Simulation summary

BaB$_{12}$H$_{12}$ in P31c, at a temperature of 600 K by r2SCAN -> four phonon percent of heat carrying phonons scattering 12, tunnelling percent of conductivity 20
Hf2MnSi2 in P4/mbm by r2SCAN + spin-orbit coupling -> magnetic anisotropy constant 1.20 MJ/m³, magnetic anisotropy energy 0.61 meV per magnetic atom, magnetic anisotropy field 8.1 T, magnetic hardness parameter 3.32, bound on the energy product 27 kJ/m³
NiRh$_4$Ir$_2$Pt$_2$ in C2/m by r2SCAN -> field gradient Vzz (Ir) -5.19 ×10²¹ V/m², field gradient's asymmetry (Ir) 0.32
NaCrVSe$_4$ in Pm by r2SCAN + spin-orbit coupling -> orbital moments (spins along b, Cr) 0.003 μB, orbital moments (spins along [1 0 −0.10], Cr) 0.002 μB, orbital moments (spins along [1 0 −0.10], V) -0.013 μB
ScPt$_2$In$_7$ in I4/mmm by r2SCAN -> field gradient Vzz (Pt) -1.55 ×10²¹ V/m², field gradient's asymmetry (Pt) 0.00
4H-SiC–a-Sc$_{0.9}$Al$_{0.1}$O$_{1.5}$ interface by r2SCAN (remark: a learned potential made the glass) -> insulator density 3.614 g/cm³, insulator's optical permittivity 4.056
Zr$_3$AlC$_2$ MAX phase in P6$_3$/mmc, hole carriers by HSE06 + spin-orbit coupling -> highest power factor over relaxation time (300 K) 1.0 ×10¹⁰ W/(m K² s), highest power factor over relaxation time (600 K) 4.0 ×10¹⁰ W/(m K² s), highest power factor over relaxation time (900 K) 6.9 ×10¹⁰ W/(m K² s)
LaAuSi3 in P2/m by r2SCAN -> field gradient Vzz (Au) -14.7 ×10²¹ V/m², field gradient's asymmetry (Au) 0.21
BaB$_2$S$_3$O$_{13}$ in Pnma by r2SCAN -> rms displacement along one axis at 298 K (Ba) 0.092 Å, rms displacement along one axis at 298 K (B) 0.092 Å, rms displacement along one axis at 298 K (S) 0.088 Å, rms displacement along one axis at 298 K (O) 0.115 Å
rock-salt PbTe in Fm-3m, Co on Pb's site by HSE06 -> transition level above valence band (0/-1) 1.01 eV, transition level below conduction band (0/-1) 0.14 eV
V$_{14}$MoRh in P4/mmm by r2SCAN -> bulk over shear modulus 3.80
Zn$_2$VN$_3$ in Cmc2$_1$, N on the Zn site by r2SCAN with HSE06 band edges -> transition level above valence band (+3/+1) 0.82 eV, transition level below conduction band (+3/+1) 1.52 eV
SrPdGaSi$_2$ in I$\bar{4}$m2 by r2SCAN -> elastic constant (C44) 37.9 GPa
LaFeC2 in P41 by r2SCAN + spin-orbit coupling -> orbital moments (spins along c, La) -0.002 μB, orbital moments (spins along a, La) -0.002 μB
Sc2Mo3O12 in Pbcn, interstitial Sc by r2SCAN with HSE06 band edges (remark: further charges may be stable) -> transition level below conduction band (+1/0) 0.49 eV
CaTiIrO$_6$ in P$\bar{3}$1c, 193Ir Mössbauer spectroscopy by r2SCAN -> quadrupole splitting (Ir) 0.39 mm/s, field gradient Vzz (Ir) 2.50 ×10²¹ V/m², field gradient's asymmetry (Ir) 0.18